{"compound": "(11-20)-oriented titanium monoaluminide surface", "space_group": "P-6m2", "system": "8.6 Å thick layer", "method": "DFT (PBEsol)", "remark": "doubtful: it includes the strain energy of another functional's geometry", "surface energy [J/m2]": 1.8}